When Ni6SiAs [P4/mmm, no. 123] is calculated with r2SCAN meta-GGA (remark: metallic, and in good metals electrons carry most of the heat), the bulk modulus divided by modulus of rigidity is 2.32, the longitudinal acoustic velocity is 6.30 km/s, the transverse speed of sound is 3.30 km/s, the average sound speed v_avg is 3.69 km/s, the θD is 497 K and the minimum lattice thermal conductivity is 1.5 W/m·K.
When La2Y6Sc [P-6m2, no. 187] is calculated with r2SCAN meta-GGA, the spontaneous magnetization is 0.013 T and the spin polarization at the Fermi level is 14 %.
When Tl3Ce2ScS6 [C2/m, no. 12] is calculated with r²SCAN+rVV10, the unsigned on-site spin magnetic moment (Ce, w/ SOC) is 0.98 μB and the total ms (with SOC) is 1.98 μB per formula unit.
We ran r²SCAN+rVV10 on SrLaSe2 [R-3m, no. 166] and found that its volume-normalised absorption cross-section of a small spherical particle in water over 400–700 nm is 11 μm²/μm³ and its volume-normalised absorption cross-section of a small spherical particle in water over 700–1350 nm is 27 μm²/μm³.
When VCrB4 [P6/mmm, no. 191] is calculated with r2SCAN meta-GGA, the V 3d PDOS at EF (states/eV/V atom) is 0.81, the Cr 3d PDOS at EF (states/eV/Cr atom) is 0.81 and the B 2p PDOS at EF (states/eV/B atom) is 0.070.
We ran HSE06 hybrid DFT on MgHg3Te4 [P-43m] and found that its calculated bandgap is 0.8 eV.
When RbTl(SeH)2 [I4/m, no. 87] is calculated with r²SCAN+rVV10, the occupied H 1s band center relative to the valence band maximum is -4.49 eV, the Se 4p PDOS per atom integrated over occupied states is 4.7 and the occupied Se 4p band center relative to the valence band maximum is -1.74 eV.
We ran HSE06 hybrid DFT on BaVF6 [C2/m, no. 12] and found that its calculated direct gap Eg^dir is 3.33 eV.